First-principles data

The reaction O-[C5H13O2Si]* + HfCp(NMe2)3 → O-Hf(C5H5)(NMe2)2* + [C5H13O2Si]NMe2 (HfCp(NMe2)3 = (cyclopentadienyl)tris(dimethylamido)hafnium) at a full inhibitor layer of trimethoxy(propyl)silane (bound by Si(nPr)(OMe)3 + H* → SiC5H13O2* + CH4O; 2.8 per nm²) on a-SiO2 with a surface OH coverage of 4.1 per nm² (at a gas pressure of 10 Pa, in a 1.45 nm² simulation cell) was studied in transition-state theory on ωB97M-V//r²SCAN+rVV10 (remark: not checked against measurements; from a constrained structure, not a true saddle; one patch of a glass that a learned potential made; the final products' energy is unknown; the slab has a lower form; with estimated vibrations), where its log10 of the net rate per site in s⁻¹, ignoring competing reactions (150 °C) equals -43.1, its log10 of the net rate per site in s⁻¹, ignoring competing reactions (250 °C) equals -35.8 and its log10 of the net rate per site in s⁻¹, ignoring competing reactions (350 °C) equals -30.9.